First-principles data

1. half-Heusler NiZnSb: PBEsol + SOC phonon energy at which the cumulative resistivity at 77 K reaches 50% of its total 14 meV
2. VW4Si10 in I4/mmm: r2SCAN meta-GGA phonon energy at which the cumulative resistivity at 77 K reaches 50% of its total 19 meV
3. rhombohedral Pd15P2 in R-3: r2SCAN meta-GGA phonon energy at which the cumulative resistivity at 77 K reaches 50% of its total 9.2 meV
4. tetragonal ErCo2B2 in I4/mmm: r2SCAN meta-GGA phonon energy at which the cumulative resistivity at 77 K reaches 50% of its total 14 meV
5. NiAs-type PtBi: PBEsol + SOC phonon energy at which the cumulative resistivity at 77 K reaches 50% of its total 7.3 meV
6. tetragonal ThRuSi3 in I4mm: r2SCAN meta-GGA phonon energy at which the cumulative resistivity at 77 K reaches 50% of its total 16 meV
7. MoIr3 in P63/mmc: r2SCAN meta-GGA phonon energy at which the cumulative resistivity at 77 K reaches 50% of its total 18 meV
8. tetragonal V3B2 in P4/mbm: r2SCAN meta-GGA phonon energy at which the cumulative resistivity at 77 K reaches 50% of its total 36 meV
9. cubic Mg3Ni2Al in Fd-3m: r2SCAN meta-GGA phonon energy at which the cumulative resistivity at 77 K reaches 50% of its total 19 meV
10. cubic PdAs2 in Pa-3: r2SCAN meta-GGA phonon energy at which the cumulative resistivity at 77 K reaches 50% of its total 15 meV
11. cubic HfNb15 in Pm-3m: PBEsol + SOC phonon energy at which the cumulative resistivity at 77 K reaches 50% of its total 13 meV
12. trigonal ScZr3Sn2C2 in P3m1: r2SCAN meta-GGA phonon energy at which the cumulative resistivity at 77 K reaches 50% of its total 12 meV
13. tetragonal TiW7 in P4/mmm: r2SCAN meta-GGA phonon energy at which the cumulative resistivity at 77 K reaches 50% of its total 20 meV
14. ThPd2Si2 in I4/mmm: r2SCAN meta-GGA phonon energy at which the cumulative resistivity at 77 K reaches 50% of its total 12 meV
15. Sc6Te2S in C2/m: r2SCAN meta-GGA phonon energy at which the cumulative resistivity at 77 K reaches 50% of its total 14 meV
16. tetragonal Dy2Pd2In in P4/mbm: r2SCAN meta-GGA phonon energy at which the cumulative resistivity at 77 K reaches 50% of its total 9.4 meV
17. hexagonal ThRhSn in P-62m: r2SCAN meta-GGA phonon energy at which the cumulative resistivity at 77 K reaches 50% of its total 9.1 meV
18. 413 MAX phase AlTi4N3: r2SCAN meta-GGA phonon energy at which the cumulative resistivity at 77 K reaches 50% of its total 27 meV
19. tetragonal Ba2Sb in I4/mmm: r2SCAN meta-GGA phonon energy at which the cumulative resistivity at 77 K reaches 50% of its total 5.3 meV
20. tetragonal Pt5PbSi in P4/mmm: PBEsol + SOC phonon energy at which the cumulative resistivity at 77 K reaches 50% of its total 8.7 meV
21. hexagonal Ca3AuIn3Ge2 in P-62m: r2SCAN meta-GGA phonon energy at which the cumulative resistivity at 77 K reaches 50% of its total 12 meV
22. Pd6AlSe2 in I4mm: r2SCAN meta-GGA phonon energy at which the cumulative resistivity at 77 K reaches 50% of its total 7.3 meV
23. Y2RuIrIn in Imm2: r2SCAN meta-GGA phonon energy at which the cumulative resistivity at 77 K reaches 50% of its total 11 meV
24. orthorhombic Ca4Pd5P5 in Cmcm: DFT (PBEsol) phonon energy at which the cumulative resistivity at 77 K reaches 50% of its total 14 meV